DFT results

BaYIn2 (space group P4/mmm), neutral In vacancy, 32-atom cell; r²SCAN+SOC; D(E) averaged from about 0.4 eV below to about 0.4 eV above EF 0.624 states/eV per atom
IrPb (space group Cmcm); DFT-LDA; D(E) averaged from about 0.4 eV below to about 0.4 eV above EF 0.621 states/eV per atom
Zn3Al2Si3N8 (space group Pm), C incorporated on the N sublattice (site 6 of 8), 1 in 16; HSE; D(E) averaged from about 0.4 eV below to about 0.4 eV above EF 0.066 states/eV per atom
Ge4C (space group P-1), Bi incorporated on the Ge sublattice (site 1 of 4), 1 in 24; r²SCAN+SOC; D(E) averaged from about 0.4 eV below to about 0.4 eV above EF 0.112 states/eV per atom
Rh2CuAl8 (space group C2/m); DFT-LDA; D(E) averaged from about 0.4 eV below to about 0.4 eV above EF 0.302 states/eV per atom
ZrTe (space group P-6m2), Ta incorporated on the Zr sublattice, 1 in 18; GGA-PBEsol; D(E) averaged from about 0.4 eV below to about 0.4 eV above EF 0.343 states/eV per atom
Ti4Ir7Si6 (space group Im-3m), vanadium incorporated on the Ti sublattice, 1 in 8; GGA-PBEsol; D(E) averaged from about 0.4 eV below to about 0.4 eV above EF 0.585 states/eV per atom; spin polarization near EF 12.78 %; M_tot per cell 1.827 Bohr magnetons; largest local magnetic moment (spin contribution) 1.751 Bohr magnetons
TiV5W2 (space group I4/mmm), Zr incorporated on the Ti sublattice, 1 in 4; r²SCAN; D(E) averaged from about 0.4 eV below to about 0.4 eV above EF 1.343 states/eV per atom
FeRu4CoAl6 (space group Amm2); HSE (remark: not the ground state); D(E) averaged from about 0.4 eV below to about 0.4 eV above EF 0.209 states/eV per atom; spin polarization near EF -23.04 %; largest local magnetic moment (spin contribution) 3.181 Bohr magnetons
Pd4AuAl (space group C2/m); r²SCAN; D(E) averaged from about 0.4 eV below to about 0.4 eV above EF 0.499 states/eV per atom
ordered Zr2CTe0.5Se0.5 (space group P-6m2), Ti incorporated on the Zr sublattice (site 1 of 2), 1 in 16; HISS; D(E) averaged from about 0.4 eV below to about 0.4 eV above EF 0.195 states/eV per atom
In2CuMnS4 (space group I-42m); r²SCAN; D(E) averaged from about 0.4 eV below to about 0.4 eV above EF 0.345 states/eV per atom; spin polarization near EF -42.65 %; largest local magnetic moment (spin contribution) 4.206 Bohr magnetons
ordered Si3.5Ge1.5C2 (space group P1); HSE; D(E) averaged from about 0.4 eV below to about 0.4 eV above EF 0.066 states/eV per atom
BaV2P2 (space group I4/mmm); GGA-PBEsol; D(E) averaged from about 0.4 eV below to about 0.4 eV above EF 0.653 states/eV per atom
TiVMo2N4 (space group P2/m); r²SCAN; D(E) averaged from about 0.4 eV below to about 0.4 eV above EF 0.414 states/eV per atom
CePd2Ge2 (space group I4/mmm), neutral Ce vacancy, 25-atom cell; r²SCAN; D(E) averaged from about 0.4 eV below to about 0.4 eV above EF 0.983 states/eV per atom; spin polarization near EF 39.76 %; M_tot per cell 4.548 Bohr magnetons; largest local magnetic moment (spin contribution) 0.964 Bohr magnetons